DFT results

r²SCAN gives MnHf$_{2}$TaN$_{5}$ (C2/m, No. 12) a magnetization M of 0.0 Bohr magnetons per atom.
the learned potential PET-MAD, at its own relaxed structure and not DFT's gives BaCaPd2O5 (P-1) an equilibrium volume predicted by a machine-learned interatomic potential of 15.59 Å^3/atom, a formation energy from a machine learning potential at its own optimized geometries of -1.724 eV atom⁻¹ and a machine-learned force field energy above the hull of competing phases at MLFF-optimised geometries of 87 meV/atom.
r²SCAN gives Ga$_{5}$Ge$_{3}$ (Pm, No. 6) a ρ of 5.64 g/cc, an energy relative to the most stable decomposition products of 38 meV/atom, a cohesive energy of 3.19 eV atom⁻¹ and an electronic DOS g(E$_{F}$) of 0.18 per eV per atom.
r²SCAN gives Li3PO4 (Pnma) a magnetization M of 0.0 Bohr magnetons per atom.
r²SCAN gives Cu$_{2}$PdGeO$_{5}$ (P6$_{3}$/mmc, No. 194) a ρ of 6.49 g/cc, an energy relative to the most stable decomposition products of 273 meV/atom, a cohesive energy of 4.15 eV atom⁻¹ and an electronic DOS g(E$_{F}$) of 0.37 per eV per atom.
r2SCAN+U gives Ba$_{12}$Fe$_{14}$O$_{33}$ (I$\bar{4}$, No. 82) a magnetization M of 0.2 Bohr magnetons per atom.
r2SCAN+U gives NiFeHfO$_{5}$ (Cc, No. 9) a volume of 11 Å^3/atom.
r²SCAN predicts that TiFeBe4 (P63mc) has an E$_{f}$ of -0.3 eV atom⁻¹.
r²SCAN predicts that Ba4CoFeN4 (P21/m) has an E$_{f}$ of -0.7 eV atom⁻¹.
r²SCAN predicts that LaNb$_{3}$Ga$_{2}$B$_{4}$ (C2/c, No. 15) has a magnetization M of 0.0 Bohr magnetons per atom.
r2SCAN+rVV10 predicts that CuSc$_{2}$TeO$_{6}$ (Cm, No. 8) has a ρ of 5.24 g/cc, an energy relative to the most stable decomposition products of 99 meV/atom, a cohesive energy of 5.60 eV atom⁻¹ and an electronic DOS g(E$_{F}$) of 0.04 per eV per atom.
r²SCAN predicts that Ti$_{3}$CrC (C2, No. 5) has an E$_{f}$ of -0.4 eV atom⁻¹.
r²SCAN gives the (001) face of BaSbTe$_{3}$ (P2$_{1}$/c, No. 14) (remark: perhaps lowered by a distortion) a surface formation energy of 0.2 J/m2.
r2SCAN+rVV10 gives ordered RhAs$_{0.8}$P$_{0.2}$ (Pnma, No. 62) a volume of 15 Å^3/atom.
r²SCAN predicts that CoRhIn$_{2}$ (Fm$\bar{3}$m, No. 225) has a magnetization M of 0.0 Bohr magnetons per atom.
r²SCAN gives VAu (P4/nmm, No. 129) a magnetization M of 0.0 Bohr magnetons per atom.
r²SCAN predicts that NiPd$_{2}$ (P$\bar{3}$m1, No. 164) has a compression modulus of 179 GPa.
r²SCAN gives SrLaCuN$_{2}$ (Cmmm, No. 65) an E$_{f}$ of -0.9 eV atom⁻¹.
r²SCAN predicts that GaRhF$_{6}$ (Imma, No. 74) has a volume of 17 Å^3/atom.
r²SCAN gives the (211) face of SrLa$_{2}$Te$_{4}$ (I$\bar{4}$2d, No. 122) a surface formation energy of 0.5 J/m2.
r2SCAN+U predicts that Ba3MnAsF5 (#186) has a rigidity modulus of 27 GPa and a Young modulus of 71 GPa.
r²SCAN predicts that MnTi2N2 (P4/nmm) has a ρ of 5.75 g/cc, an energy relative to the most stable decomposition products of 47 meV/atom, a cohesive energy of 5.94 eV atom⁻¹ and an electronic DOS g(E$_{F}$) of 0.47 per eV per atom.
HSE06 predicts that MnVBO$_{4}$ (Pnma, No. 62) has a computed band gap of 2.5 eV.
r2SCAN+U+rVV10 predicts that CoMoOF$_{5}$ (P1, No. 1) has an E$_{f}$ of -2.5 eV atom⁻¹.
r2SCAN+U+rVV10 predicts that FeSeF7 (P-3m1) (remark: the magnetic order is undecided) has a magnetization M of 0.2 Bohr magnetons per atom.
r²SCAN gives SrTiC (P4/nmm, No. 129) (remark: the magnetic order is undecided) a magnetization M of 0.0 Bohr magnetons per atom.
r2SCAN+DMFT at 600 K with a fixed double counting, paramagnetic predicts that ZrTaNb$_{4}$Mn$_{9}$Sn$_{5}$ (I$\bar{4}$, No. 82) (double counting: fixed, bands: r2scan, kelvin: 600) has a gap in the paramagnetic DMFT spectral function of 0.0 eV, a largest screened local moment along one axis from paramagnetic DMFT of 1.15 μB and a maximum instantaneous local moment along a single axis (DMFT) of 2.36 μB.
r2SCAN+rVV10 predicts that Au$_{2}$RuTe$_{3}$ (Pm, No. 6) has a ρ of 10.24 g/cc, an energy relative to the most stable decomposition products of 65 meV/atom, a cohesive energy of 3.81 eV atom⁻¹ and an electronic DOS g(E$_{F}$) of 0.14 per eV per atom.
r²SCAN gives CaTaWC (P63mc) a magnetization M of 0.3 Bohr magnetons per atom.
r2SCAN+U+rVV10 predicts that Cr$_{2}$OCl$_{4}$ (C2/m, No. 12) has a magnetization M of 0.0 Bohr magnetons per atom.
r²SCAN predicts that ZrNbO$_{4}$ (P$\bar{1}$, No. 2) has a computed E$_{g}$ (direct) of 0.39 eV and a computed band gap with SOC of 0.22 eV.
r²SCAN predicts that SrTiTeO$_{5}$ (P4/mmm, No. 123) has a volume of 15 Å^3/atom.